DFT results

- CoGa4Al (I4/mcm, no. 140): r²SCAN unit-cell edge length a 6.276 Å, cell length c 9.345 Å